First-principles data

According to DFT (r2SCAN), K2MgGeSe4 (I-42m) (remark: without LO-TO splitting) has a highest phonon wavenumber at q = 0 (without LO–TO splitting) of 313 cm⁻¹.